Simulation summary

We ran r²SCAN on MgCu2Ag in Pmmn, No. 59 (remark: metallic, and in good metals electrons carry most of the heat) and found that its B/G ratio is 3.35, its v_l is 4.36 km s⁻¹, its transverse sound velocity is 2.02 km s⁻¹, its Debye sound velocity v_D is 2.27 km s⁻¹, its Debye temperature T_D is 277 K and its κ_L,min is 0.79 W/(m K).
We ran r²SCAN on Tb2Sn2O7 in Fd-3m, No. 227 and found that its B/G ratio is 1.84, its v_l is 6.45 km s⁻¹, its transverse sound velocity is 3.62 km s⁻¹, its Debye sound velocity v_D is 4.03 km s⁻¹, its Debye temperature T_D is 513 K and its κ_L,min is 1.4 W/(m K).
We ran r²SCAN on Sc3Ni2CuAl3 in P-62m, No. 189 (remark: metallic, and in good metals electrons carry most of the heat) and found that its B/G ratio is 2.00, its v_l is 6.42 km s⁻¹, its transverse sound velocity is 3.52 km s⁻¹, its Debye sound velocity v_D is 3.92 km s⁻¹, its Debye temperature T_D is 464 K and its κ_L,min is 1.2 W/(m K).
We ran r²SCAN on Y2Pd in Pnma, No. 62 (remark: metallic, and in good metals electrons carry most of the heat) and found that its B/G ratio is 3.14, its v_l is 3.84 km s⁻¹, its transverse sound velocity is 1.82 km s⁻¹, its Debye sound velocity v_D is 2.04 km s⁻¹, its Debye temperature T_D is 207 K and its κ_L,min is 0.48 W/(m K).